Computed values

wurtzite AlN (P63mc), Hf on Al's site next to a vacancy of Al, charge -1, spin 1/2, about C1 symmetry, nucleus: N with 4 Al at 1.88 to 1.90 Å, 2.89 Å from the atom with the most spin / DD-PBE0 on HSE06 geometries / ¹⁴N isotropic hyperfine coupling constant 4.17 MHz / dipolar hyperfine coupling T of ¹⁴N (A∥ = A_iso + 2T) 1.95 MHz / ¹⁴N quadrupole coupling constant e²qQ/h -0.05 MHz / N↑ − N↓ in the atom's Voronoi cell 0.033 electrons
HfO2 (Pca21, #29), O-site N complexed with Hf-site Si, charge 0, spin 1/2, on the O site with 3 Hf at a mean 2.10 Å, about C1 symmetry, nucleus: N with 1 Si at 1.83 Å and 2 Hf at 2.24 to 2.29 Å, part of the defect and with the most spin / PBEsol on HSE06 geometries (remark: this charge is never the stable one; the electron may be partly the host's own) / ¹⁴N isotropic hyperfine coupling constant 19.8 MHz / dipolar hyperfine coupling T of ¹⁴N (A∥ = A_iso + 2T) 34.8 MHz / ¹⁴N quadrupole coupling constant e²qQ/h 4.44 MHz / N↑ − N↓ in the atom's Voronoi cell 0.765 electrons
sinoite (Si2N2O), Si-site Al complexed with an O-on-N antisite, charge -1, spin 1/2, about C1 symmetry, nucleus: N with 3 Si at 1.73 to 1.74 Å, 2.73 Å from the atom with the most spin / DFT-HSE06 (remark: this charge is never the stable one) / ¹⁴N isotropic hyperfine coupling constant 7.75 MHz / dipolar hyperfine coupling T of ¹⁴N (A∥ = A_iso + 2T) 2.24 MHz / ¹⁴N quadrupole coupling constant e²qQ/h -2.11 MHz / quadrupolar asymmetry parameter ηQ 0.03 / N↑ − N↓ in the atom's Voronoi cell 0.052 electrons / s-projected spin magnetization within the atom's PAW sphere 0.003 electrons
sapphire (Al2O3), Al-site Ga complexed with O-site N, charge 0, spin 1/2, about C1 symmetry, nucleus: N with 1 Ga at 1.89 Å and 3 Al at 1.89 to 2.03 Å, part of the defect and with the most spin / DD-PBE0 on HSE06 geometries / ¹⁴N isotropic hyperfine coupling constant 22.1 MHz / dipolar hyperfine coupling T of ¹⁴N (A∥ = A_iso + 2T) 38.9 MHz / ¹⁴N quadrupole coupling constant e²qQ/h 5.98 MHz / N↑ − N↓ in the atom's Voronoi cell 0.828 electrons
GaN, Ga-site Ca complexed with Ga-site Zn, charge -1, spin 1/2, about Cs symmetry, nucleus: N with 2 Ga at 1.92 Å, 1 Zn at 2.03 Å and 1 Ca at 2.23 Å, with the most spin / r2SCAN on HSE06 geometries (remark: in a test radical the isotropic part was over 25% off the all-electron value) / ¹⁴N isotropic hyperfine coupling constant 47.1 MHz / dipolar hyperfine coupling T of ¹⁴N (A∥ = A_iso + 2T) 32.6 MHz
cubic BN, B-site Be complexed with interstitial H, charge -1, spin 1/2, about C3v symmetry, nucleus: N with 4 B at 1.55 to 1.59 Å, 1.89 Å from the atom with the most spin, mean of 3 alike / DFT-HSE06 (remark: this charge is never the stable one) / ¹⁴N isotropic hyperfine coupling constant 19.8 MHz / dipolar hyperfine coupling T of ¹⁴N (A∥ = A_iso + 2T) 2.23 MHz / ¹⁴N quadrupole coupling constant e²qQ/h 0.11 MHz / quadrupolar asymmetry parameter ηQ 0.66 / N↑ − N↓ in the atom's Voronoi cell 0.039 electrons / s-projected spin magnetization within the atom's PAW sphere 0.006 electrons
beta-Si3N4, Si-site C complexed with Si-site Ge, charge +1, spin 1/2, about C1 symmetry, nucleus: N with 2 Si at 1.73 to 1.74 Å and 1 Ge at 1.82 Å, 2.74 Å from the atom with the most spin / r2SCAN on HSE06 geometries (remark: in a test radical the isotropic part was over 25% off the all-electron value) / ¹⁴N isotropic hyperfine coupling constant 10.6 MHz / dipolar hyperfine coupling T of ¹⁴N (A∥ = A_iso + 2T) 5.27 MHz
bixbyite In2O3 (Ia-3), Ga on In's site next to N on O's site, charge +3, spin 1, on the In site with 6 O at a mean 2.19 Å, about C1 symmetry, nucleus: N with 1 O at 1.25 Å and 1 Ga at 2.06 Å, part of the defect and with the most spin / r2SCAN on HSE06 geometries (remark: the ground state is unsure; in a test radical the isotropic part was over 25% off the all-electron value) / ¹⁴N isotropic hyperfine coupling constant 34.2 MHz / dipolar hyperfine coupling T of ¹⁴N (A∥ = A_iso + 2T) -16.2 MHz